Simulation summary

* a free-standing (100) film of 6 cation layers cut from antipolar orthorhombic (Pbca) HfO2, indexed on a 10.0 × 5.2 × 5.0 Å cell, with 2 NH3 taken up on each face per 26 Å² cell: r2SCAN+rVV10 (remark: not checked against measurements; sensitive to the arrangement of H) magnitude of the difference between its faces' vacuum levels 0.00 eV, change in ionisation energy from the bare film (from the bulk band edge, mean of both faces) -2.58 eV
* unsupported 5-cation-layer Hf0.5Zr0.5O2 (101) slab cleaved from the tetragonal P42/nmc phase, indices based on a 3.6 × 3.6 × 5.2 Å unit cell, layered Hf/Zr ordering, 1 adsorbed H2O per face, 45 Å² surface cell: r2SCAN+rVV10 (remark: not checked against measurements; sensitive to the arrangement of H) magnitude of the difference between its faces' vacuum levels 0.04 eV, change in ionisation energy from the bare film (from the bulk band edge, mean of both faces) -0.41 eV